First-principles data

Compound & Symmetry & System & experimental value & Method & Remark & Specific surface energy [J/m2] \\
\hline
silicon(IV) oxide (SiO2) & I-42d & (100) surface plane, different surface termination & SiO2 (phase not stated): mean surface energy 0.287 J/m² (surface free energy in vacuo) & r2SCAN+rVV10 & may be polar & 3.39 \\
Cs3Bi2Cu3O6 & R-3m & (10-11) surface & - & DFT (r2SCAN) & - & 0.18 \\
bismuth nickel oxide (BiNiO3) & R3 & (0001) surface plane & - & r2SCAN+U & may be polar & 0.79 \\
Li3Ti3W5Os5Ir3Si8(021) surface & Amm2 & - & - & DFT (r2SCAN) & - & 2.14 \\